polar o-phase (Pca21) HfO2 (011) film with 8 layers of metal ions and vacuum on both sides, polar axis: c, cell: 1x2 (74 Å²), positive face: F⁻ added, negative face: F replaces O, 1 of each per cell
functional: one-shot HSE06 on r2SCAN+rVV10 orbitals and geometries
remark: not checked against measurements; includes the effect of the field from its faces' net charge
surface excess energy per unit area, averaged over the top and bottom surfaces and referenced to the crystal and free HF and H2O at 0 K: 1.225 J/m²
relative energy (references: monoclinic P21/c bulk, free HF and free H2O, 0 K): 426.9 meV per cation

freestanding (001)-oriented tetragonal Hf0.5Zr0.5O2 (P42/nmc) thin film with a thickness of 6 cation layers, indexed with a = 3.6 Å, b = 3.6 Å, c = 5.2 Å, alternating Hf/Zr layers, coverage of 3 H2O per 26 Å² surface cell on each side
functional: one-shot HSE06 on r2SCAN+rVV10 orbitals and geometries
remark: not checked against measurements; the film left that phase as it relaxed, and what it became depends on the search
slab energy in excess of the bulk crystal and free H2O at 0 K, divided by the total area of both surfaces: -0.451 J/m²
energy above the monoclinic bulk (space group P21/c), with H2O referenced to the free molecule at 0 K: 5.4 meV per cation

polar o-phase (Pca21) ZrO2 (001) film with 8 layers of metal ions and vacuum on both sides, polar along c, both faces bare and identified by their as-cleaved polarity
functional: HSE06 on r2SCAN+rVV10 geometries
remark: not checked against measurements; the film left that phase as it relaxed, and what it became depends on the search
surface excess energy per unit area relative to the parent crystal, averaged over both sides: 1.333 J/m²
energy difference E − E_m (m: bulk monoclinic P21/c phase): 340.3 meV per cation
E_vac(P+ face) − E_vac(P− face): -0.05 eV